DFT results

Task: estimate the r²SCAN+rVV10 result for the reaction P=O + H2O → P(OH)-OH of one molecule with one P=O bond in borophosphosilicate glass with three B and two P to 14 Si (modelled as Si28B6P4O75) (at one 1.46 Å bond picked for a low product, with the attacked P bonded to 4 O, and the double bond's O to 1 P) (remark: not checked against measurements; the glass is a bond-switching model; other bonds change too).
Answer: reactant complex energy with respect to the isolated molecule and the empty glass -1.05 eV

Q: What does transition-state theory on ωB97M-V//r²SCAN+rVV10 give for the reaction [C5H7O2]* + Ti(NMe2)4 → NMe2* + [C5H7O2]Ti(NMe2)3 (Ti(NMe2)4 = tetrakis(dimethylamido)titanium) at a full inhibitor layer of acetylacetone (enol) (bound by Hacac + NH2* → C5H7O2* + NH3; 3.4 per nm²), less one molecule per cell, on amorphous Si<sub>3</sub>N<sub>4</sub> surface with 4.3 NH<sub>2</sub> nm⁻² and 4.3 NH nm⁻² (A = 1.16 nm², P = 10 Pa) (remark: not checked against measurements; from a constrained structure, not a true saddle; its edge-sharing tetrahedra may be unusually reactive; one patch of a glass that a learned potential made; the slab has a lower form; with estimated vibrations)?
A: The lg(k/s⁻¹) for the reaction starting from the adsorbed state, 250 °C is -24.2.

Q: What does PBE0-D3(BJ) give for the gas-phase reaction MgCp(NMe2) → MgCp + NMe2 (remark: not checked against measurements)?
A: The bond dissociation energy at 298 K (as an enthalpy) is 261.3 kJ/mol and the ΔS of reaction at T = 298 K and p = 1 bar is 174 J/(mol K).

Task: estimate the rev-vdW-DF2 result for the elementary step PF<sub>2</sub>O* + * → PFO* + F* on Mo(110).
Answer: P–F distance in the transition state, breaking bond 2.23 Å, modulus of the imaginary harmonic frequency of the transition structure on a rigid slab 185 cm^-1, net Bader charge of the adsorbate at the transition state -1.22 e and zero-point energy correction to the forward activation energy -0.05 eV